Calculated properties

| Formula | System | Theory | Remark | Total electron-impact ionization cross section Q_ion(100 eV) [Å²] | Total electron-impact ionization cross section Q_ion(200 eV) [Å²] | Total electron-impact ionization cross section Q_ion(500 eV) [Å²] | Total electron-impact ionization cross section Q_ion(1000 eV) [Å²] |
|---|---|---|---|---|---|---|---|
| gaseous Nb(NtBu)Cl3 | name: (tert-butylimido)trichloroniobium | binary-encounter-Bethe (BEB) theory on G0W0 levels//ωB97X-D3(BJ) | not checked against measurements | 27.1 | 21.2 | 12.3 | 7.44 |
| gaseous ClCO | name: chloroformyl radical | binary-encounter-Bethe (BEB) theory on G0W0 levels//ωB97X-D3(BJ) | not checked against measurements | 6.12 | 5.01 | 3.01 | 1.84 |
| gaseous SiH2BrI | name: bromoiodosilane | binary-encounter-Bethe (BEB) theory on G0W0 levels//ωB97X-D3(BJ) | not checked against measurements | 12.4 | 9.04 | 4.96 | 2.92 |
| gaseous ZrH3Cl | name: chlorotrihydridozirconium | binary-encounter-Bethe (BEB) theory on G0W0 levels//ωB97X-D3(BJ) | not checked against measurements | 9.12 | 6.97 | 3.98 | 2.38 |